crystal, symmetry, method, thermal expansion along c at 300 K by r2SCAN [10⁻⁶/K]
ThNF, R-3m, "r²SCAN, quasi-harmonic to first order", 14.0